* cubic NbRh<sub>7</sub> [Fm-3m, cubic]: isotropic Eliashberg theory in PBEsol isotropic Migdal–Eliashberg critical temperature 0.4 K
* In2Ti5N3 [R-3m]: isotropic Eliashberg theory in r²SCAN isotropic Migdal–Eliashberg critical temperature 3.1 K
* trigonal Ti<sub>6</sub>ON [P-31c, trigonal]: isotropic Eliashberg theory in r²SCAN isotropic Migdal–Eliashberg critical temperature 2.6 K
* rhombohedral Y<sub>3</sub>Pd<sub>4</sub> [R-3, rhombohedral]: isotropic Eliashberg theory in PBEsol isotropic Migdal–Eliashberg critical temperature 0.0 K
* orthorhombic Hf<sub>4</sub>AlC<sub>2</sub> [Cmcm, orthorhombic]: isotropic Eliashberg theory in r²SCAN isotropic Migdal–Eliashberg critical temperature 0.1 K
* cubic Y<sub>4</sub>AlSe<sub>3</sub> [Pm-3m, cubic]: isotropic Eliashberg theory in r²SCAN isotropic Migdal–Eliashberg critical temperature 0.0 K
* tetragonal Hf<sub>2</sub>TcAl [P4/mmm, tetragonal]: isotropic Eliashberg theory in r²SCAN isotropic Migdal–Eliashberg critical temperature 0.0 K
* SrAgIn4 [Cmcm]: isotropic Eliashberg theory in r²SCAN isotropic Migdal–Eliashberg critical temperature 0.7 K